CH₃NH₂* → CH₃* + NH₂* on Ru(101̄1) was studied in rev-vdW-DF2, where its d_TS(C-N), breaking bond equals 1.92 Å, its magnitude of the TS imaginary frequency with the slab atoms held fixed equals 717 1/cm, its transition-state net Bader charge of the adsorbate equals -0.06 e and its ΔZPE‡ (forward) equals -0.14 eV.
A free-standing 1.13 nm thick (110) film of molybdenum disilicide (space group I4/mmm) (number of atomic layers N = 5) was studied in PBEsol on rescaled r2SCAN geometries (remark: not checked against measurements), where its per-atom excess energy E_exc vs. bulk (0 K) equals 0.358 eV per atom and its excess energy normalized by the nominal surface area at 0 K equals 2.44 J m⁻².
An H atom (neighbours Ga at 1.62 Å (which has 4 O); nearest O at 2.63 and 2.84 Å) at an O vacancy holding one H (charge +1; as H on metal; the missing O was bonded to 1 In and 2 Ga; nearest metals Ga at 1.8 Å, In at 2.2 Å, Ga at 2.3 Å, Ga at 3.4 Å and Ga at 3.7 Å) in amorphous In-Ga-O with In:Ga = 1:5 was studied in LAK on r2SCAN geometries (remark: such values missed their lab check, which had only other elements; a learned potential made the glass), where its ²H quadrupole coupling constant C_Q equals 0.066 MHz and its quadrupolar asymmetry equals 0.13.
Within r2SCAN+SOC + Boltzmann transport with a constant mean free path, A15 Nb₃Sb (r2SCAN-relaxed structure) (remark: not checked against measurements) is found to have a three-axis average of the transverse orbital MR at a field-mean free path product of 100 T nm of 4.8 %, a three-axis average of the transverse orbital MR at a field-mean free path product of 1000 T nm of 100 %, an orbital Δρ/ρ (B ∥ I, three-axis average, Bℓ = 100 T nm) of 1.4 % and an orbital Δρ/ρ (B ∥ I, three-axis average, Bℓ = 1000 T nm) of 15 %.
a 5-atom indium nucleus on the surface of monolayer MoS₂ (unreacted adsorbed state) was studied in r2SCAN+rVV10 (remark: this method missed its lab check; a larger cell may hold a lower, longer shape; the program warned about an electronic state), where its energy of the heaped or upright form less the flat-lying form equals 0.20 eV.
Within r2SCAN+rVV10, an inhibitor layer of 2,2,6,6-tetramethyl-3,5-heptanedione (enol) (bound by Hthd + OH* → C11H19O2* + H2O) on amorphous HfO₂ with 6.7 OH/nm² (1.19 nm² periodic slab, molecular surface concentration 0.8 nm⁻²) (remark: one patch of a glass that a learned potential made) is found to have a covered area fraction (van der Waals spheres) of 0.46, a diameter of the largest gap in the layer of 5.1 Å and a mean height of the topmost atoms of the molecules above the surface of 4.9 Å.
anatase TiO2 with 2 Al for Ti and 1 O vacancy in 8 formula units (lowest arrangement found, (101) film at -2% biaxial strain, space group P-1) was studied in r2SCAN+rVV10 (remark: not checked against measurements; the anatase cell is partly reconstructed; functionals give different space groups; for one orientation of the dopants), where its effective coordination number of Ti equals 5.3, its largest deviation of Ti from its ideal lattice site equals 0.49 Å and its largest deviation of O from its ideal lattice site equals 1.28 Å.
A hydroxyl's O at interstitial H (charge -1; with two electrons trapped on metals) in amorphous mixed oxide of indium, gallium and zinc in the atomic proportions 2:1:3 was studied in LAK on r2SCAN geometries (remark: such values missed their lab check; a learned potential made the glass; most sites may ionize in a larger cell; most sites include a lasting rearrangement of the glass; most sites are probably less stable than at charge +1), where its site-averaged magnitude of C_Q for ¹⁷O (8 sites) equals 4.59 MHz, its 8-site minimum of the magnitude of C_Q = eQV_zz/h for O-17 equals 1.58 MHz, its ¹⁷O C_Q magnitude (max of 8 sites) equals 7.03 MHz and its 1σ spread in the magnitude of C_Q(¹⁷O) across 8 sites equals 1.99 MHz.
a 180° ferroelectric domain wall lying in the (112̄0) plane of wurtzite Zn₀.₉₁₇Mg₀.₀₈₃O (armchair domain wall, single random-alloy snapshot (240 sites)) was studied in PBEsol on r2SCAN+rVV10 geometries (remark: not checked against measurements), where its domain wall formation energy (DWE) equals 186 mJ/m² and its average Peierls-type barrier for one-step motion of a flat domain wall equals 128 mJ/m².
gaseous HfCp(OH) (name: (cyclopentadienyl)(hydroxo)hafnium) was studied in binary-encounter-Bethe (BEB) theory on Hartree-Fock orbitals with an ωB97M-V threshold (remark: not checked against measurements; Hartree-Fock's electronic state may differ from DFT's; spin-contaminated), where its electron-impact TICS at 8 eV equals 0.792 Å², its electron-impact TICS at 10 eV equals 1.94 Å², its electron-impact TICS at 12 eV equals 3.34 Å², its electron-impact TICS at 15 eV equals 5.23 Å², its electron-impact TICS at 20 eV equals 8.76 Å² and its electron-impact TICS at 30 eV equals 13.6 Å².
ScSn₂ (space group I4₁/amd) (r2SCAN-relaxed structure) was studied in LAK, where its ⟨v_F⟩ equals 6.39 ×10⁵ m/s.
an isolated system of one neutral barium atom and one neutral lanthanum atom (lowest-energy electronic state found) was studied in scalar-relativistic r2SCAN, where its highest occupied molecular orbital energy at a separation of 0.8 Å equals -4.70 eV, its highest occupied molecular orbital energy at a separation of 0.9 Å equals -4.04 eV, its highest occupied molecular orbital energy at a separation of 1 Å equals -2.89 eV, its highest occupied molecular orbital energy at a separation of 1.1 Å equals -2.54 eV, its highest occupied molecular orbital energy at a separation of 1.2 Å equals -2.67 eV and its highest occupied molecular orbital energy at a separation of 1.3 Å equals -2.97 eV.
Within LAK ΔSCF on r2SCAN geometries, an In atom (with a share of the trapped electrons; neighbours O at 2.05, 2.08, 2.27, 2.33 and 2.59 Å; nearest metal In at 2.82 Å; 3.59 Å from the defect) at interstitial H (charge -1; as a hydroxyl; nearest metals Zn at 2.2 Å, In at 2.5 Å, In at 2.7 Å, Ga at 3.3 Å and Ga at 3.3 Å) in amorphous mixed oxide of indium, gallium and zinc in the atomic proportions 3:1:2 (remark: not checked against measurements; a learned potential made the glass; the structure isn't a minimum in HSE06; it may ionize in a larger cell; metals trap two of the electrons, and in HSE06 such forms are almost never as stable as charge +1; includes a lasting rearrangement of the glass; without the cell's charged background, about 0.2 eV higher per unit of positive charge) is found to have a core-electron binding energy shift ΔCEBE of In 3d from the In mean in the defect-free film of -0.20 eV.
An In atom (neighbours O at 2.06, 2.08, 2.14, 2.22 and 2.25 Å; nearest metal Zn at 2.97 Å; 4.18 Å from the defect) at an O vacancy (charge +1; the missing O was bonded to 1 In and 2 Zn; nearest metals Zn at 1.9 Å, Zn at 1.9 Å, In at 2.1 Å, Zn at 3.3 Å and Zn at 3.4 Å) in amorphous In-Zn-O with In:Zn = 1:2 was studied in HSE06 on r2SCAN geometries (remark: not checked against measurements; a learned potential made the glass; this method's Ga and In couplings were 30 to 70% too small in two measured radicals; the isotropic part lacks core polarization; this form is never the stable one in HSE06), where its a_iso(¹¹⁵In) equals 18.6 MHz, its A_min(¹¹⁵In) (hyperfine principal value of smallest magnitude) equals 18.0 MHz, its second-strongest principal hyperfine coupling to the indium-115 nucleus equals 18.3 MHz and its principal ¹¹⁵In hyperfine coupling constant of greatest magnitude equals 19.3 MHz.
Within r2SCAN meta-GGA, interstitial H in amorphous In-Ga-Zn oxide (In:Ga:Zn = 2:3:1) (charge +1, as a hydroxyl whose O is bonded to Ga at 2.01 Å, In at 2.18 Å, In at 2.38 Å, with the next O 2.21 Å from H) (remark: a learned potential made the glass; this method's wavenumbers just missed their lab check) is found to have a harmonic O-H stretching frequency of 3619 1/cm, a bond length d(O-H) of 0.972 Å and a QTAIM charge of H of 0.60 e.
Within r2SCAN meta-GGA, a Zn atom (bonded to 4 O; 2.40 Å from the defect) at interstitial H (charge -1; as a hydroxyl; nearest metals Zn at 2.4 Å, Zn at 2.5 Å, Ga at 2.5 Å, Zn at 2.8 Å and In at 3.1 Å) in amorphous mixed oxide of indium, gallium and zinc in the atomic proportions 1:3:2 (remark: not checked against measurements; a learned potential made the glass; metals trap two of the electrons, and in HSE06 such forms are almost never as stable as charge +1; includes a lasting rearrangement of the glass; without the cell's charged background, about 0.2 eV higher per unit of positive charge; with the core hole its sign may differ) is found to have a Zn 1s binding energy shift in the initial-state approximation, relative to the Zn mean in the pristine film of -0.46 eV and an initial-state Zn 1s core-level shift (CLS) from the same atom's binding energy in the pristine structure of -0.34 eV.
Within rev-vdW-DF2, the reaction SiO* → O* + Si* on Si-terminated MnP-type RhSi(011) (axes b < a < c) (remark: not checked against measurements) is found to have an energy change of the surface reaction, each species adsorbed on its own of 1.25 eV.
A Zn atom (neighbours O at 1.91, 1.98, 2.08 and 2.24 Å; H at 1.79 Å; nearest metal In at 3.08 Å; 1.79 Å from the defect) at interstitial H (charge -1; as H on metal; nearest metals Zn at 1.8 Å, In at 2.0 Å, Ga at 2.8 Å, Ga at 3.1 Å and In at 3.2 Å) in amorphous-phase InGaZnO₄ was studied in HSE06 on r2SCAN geometries (remark: such values missed their lab check; a learned potential made the glass; usually not the lowest form at this charge), where its C_Q(⁶⁷Zn) equals -22.9 MHz and its quadrupolar asymmetry equals 0.75.
Within GGA-PBEsol, the Lu adatom on Si-terminated CrB-type LuSi(110) (ideal cut, lowest-energy termination) (remark: the same calculation in r2SCAN missed its lab check on pure metals' adatoms; uses lower magnetic states in which it wasn't relaxed) is found to have a migration energy along [001] of 1.06 eV, a ΔE_f + ΔE_m for diffusive transport along [001], stoichiometric crystal at 300 °C of 1.35 eV, a diffusion barrier E_m perpendicular to [001] of 1.52 eV and an Arrhenius activation energy for diffusion (formation + migration) at right angles to [001], stoichiometric material at 300 °C of 1.80 eV.
Within HSE06 ΔSCF on r2SCAN+rVV10 geometries, an O atom (in C6MoO6; bonded to C; 5.1 Å above the adsorbate-free surface's top heavy atom) of reacted Mo(CO)6 (turned into C6H2MoNO6 (with NH2 from the slab, on Si)) on amorphous Si₃N₄ surface with 4.3 NH₂ and 4.3 NH groups per nm² (0.86 nm⁻² coverage) (remark: not checked against measurements; one small patch, and a learned potential made the glass; the surface is metastable, as it has a lower form; other products may be lower) is found to have a core-level O 1s binding-energy shift (relative to O bonded to C in gaseous hexacarbonylmolybdenum) of -3.00 eV.
Sn on Zn's site next to interstitial H in wurtzite ZnO (space group P63mc) (charge +1, Cs symmetry, local vibrational mode: the highest of 4, mainly a stretch of O-H) was studied in r2SCAN meta-GGA, where its 1D anharmonic fundamental frequency along this mode equals 3357 1/cm, its ν_anh(0→2) equals 6512 1/cm, its anharmonic fundamental frequency with H replaced by D equals 2478 1/cm, its frequency ratio r = ω_H/ω_D including anharmonicity equals 1.355 and its relative anharmonic correction to the harmonic frequency equals -5.4 %.
Within HSE06 hybrid DFT, a Ge dangling bond (backed by two Ge and one O) near the interface of Al2O3 on Ge(001) (0.3 Å into the Ge from interface 2, the lower (001) face of Ge against Al2O3, total charge 0, reaction: Ge• + HF → Ge-F + H) (remark: one path at one site in one model; the released atom ends up bonded, not free; not checked against measurements) is found to have an activation energy for the reverse reaction, E_a,r of 0.21 eV.
Within HSE06+rVV10 on r2SCAN+rVV10 geometries, single Al atom on free-standing ML 1T-SnS₂ with a top-bottom S vacancy pair at the shortest possible separation (remark: not checked against measurements) is found to have a penetration barrier through the sheet from the most stable site of 1.70 eV.
the reaction Ir(CH2CHCH2)2* + O* → Ir(CH2CHCH2)* + CH2CH(CH2)O* on Ir(111) was studied in harmonic transition-state theory on rev-vdW-DF2 (remark: this method missed its lab check on barriers; the barrier may be far too high, as the path may not begin at the reactant's lowest pose; only an estimate, as no saddle converged), where its log10 of the forward rate constant in s⁻¹ at 200 °C, per site at unit coverages equals -7.1, its log10 of the forward rate constant in s⁻¹ at 300 °C, per site at unit coverages equals -3.6, its log10 of the forward rate constant in s⁻¹ at 400 °C, per site at unit coverages equals -1.1 and its log10 of the reverse reaction rate per site in s⁻¹ at unit coverages and 300 °C equals -1.7.